rhombohedral trinickel tellurate (Ni3TeO6) [R3, rhombohedral], spins ferromagnetic by HSE06 → magnetic moment 0.60 μB per atom
TaReS4 [P-6m2] by PBE+D3(BJ) → magnetic moment 0.04 μB per atom
2H-vanadium(IV) telluride by PBE → magnetic moment 0.29 μB per atom
trigonal MnVSb2 [P-3m1, trigonal] by PBEsol → magnetic moment 1.06 μB per atom
layered perovskite Sr2VO4, +1.5% biaxial strain in the (110) plane by HSE06 → magnetic moment 0.14 μB per atom
tetragonal MnFePdNi [P4mm, tetragonal] by r2SCAN → magnetic moment 2.03 μB per atom
hexagonal Co2Ni2SiGe [P-6m2, hexagonal] by r2SCAN → magnetic moment 0.42 μB per atom
orthorhombic FeNiB [Fmmm, orthorhombic], -1.5% uniaxial strain along [001] by LDA (VWN) → magnetic moment 0.42 μB per atom
monoclinic manganous bromide (MnBr2) [C2/m, monoclinic] by HSEsol → magnetic moment 0.00 μB per atom
tetragonal Cu2FeTiSe4 [I-42m, tetragonal] by PBEsol → magnetic moment 0.00 μB per atom
B2 TiCo by LDA → magnetic moment 0.25 μB per atom
CoPtAl2 [P4/mmm], -1% biaxial strain in the (001) plane by RPBE → magnetic moment 0.20 μB per atom
ZrCrN2 [P-3m1], on the lattice of ZrMoN2 by PBE → magnetic moment 0.57 μB per atom
triclinic LiHFePO5 [P-1, triclinic], spins ferromagnetic by PBE → magnetic moment 0.56 μB per atom
rhombohedral CsNiP3O9 [R3, rhombohedral] by revTPSS → magnetic moment 0.14 μB per atom
cubic Fe5Co3 [Im-3m, cubic] by PBEsol → magnetic moment 2.29 μB per atom